{"formula": "pristine monoclinic HfO2(001)", "case": "Si atom (in H5Si2; bonded to 3 H and Si) of reacted Si2H6 (split into H5Si2 (on Hf and O) and H (on Hf)), coverage 0.95 × 10¹⁴ cm⁻²", "xc": "HSE06 ΔSCF on r2SCAN+rVV10 geometries", "remark": "its lab check passed, but had no case like this; the surface is metastable, as it has a lower form; other products may be lower", "Si 2p3/2 core-level binding energy (CLBE, from the surface's pre-adsorption vacuum level, aligned to one measured peak) [eV]": 106.12}
{"formula": "Si0.5Ge0.5(100) passivated with OH on the Si end and H on the Ge end of every dimer, switching sides from one dimer to the next in the row", "case": "surface Si atom (bonded to O, Si and Ge, and to F of the adsorbate; 1.5 Å below the adsorbate-free surface's top heavy atom) beside reacted XeF2 (split into Xe (with no bond to the surface), F (on Ge) and F (on Si)), coverage 0.82 × 10¹⁴ cm⁻²", "xc": "HSE06 ΔSCF on r2SCAN+rVV10 geometries", "remark": "its lab check passed, but had no case like this; one random arrangement of the alloy; other products may be lower", "Si 2p3/2 core-level binding energy (CLBE, from the surface's pre-adsorption vacuum level, aligned to one measured peak) [eV]": 105.63, "silicon 2p3/2 core-electron binding energy shift (ΔCEBE) from the same level in the substrate [eV]": 1.89}
{"formula": "Si(100)-(2×1) with two H atoms per dimer, one at each end", "case": "surface Si atom (bonded to 3 Si, and to Cu of the adsorbate; 0.1 Å below the adsorbate-free surface's top heavy atom) beside the adsorbed product of the step Si-H* + Cu(hfac)2 → Si-Cu(hfac)* + Hhfac, coverage 0.85 × 10¹⁴ cm⁻²", "xc": "HSE06 ΔSCF on r2SCAN+rVV10 geometries", "remark": "its lab check passed, but had no case like this; the product may have lower forms", "Si 2p3/2 core-level binding energy (CLBE, from the surface's pre-adsorption vacuum level, aligned to one measured peak) [eV]": 104.04, "silicon 2p3/2 core-electron binding energy shift (ΔCEBE) from the same level in the substrate [eV]": 0.13}
{"formula": "bare InP(110)", "case": "Si atom (bonded to 3 C and Cl) of intact adsorbed SiMe3Cl, coverage 0.68 per nm²", "xc": "HSE06 ΔSCF on r2SCAN+rVV10 geometries", "remark": "its lab check passed, but had no case like this", "Si 2p3/2 core-level binding energy (CLBE, from the surface's pre-adsorption vacuum level, aligned to one measured peak) [eV]": 106.66}